Crystal; Symmetry; Method; Bulk modulus [GPa]
WTa5N6; C2/m; MACE-MPA-0 (machine-learned potential); 400
BaSrGe2O6; P4/mmm; r2SCAN; 181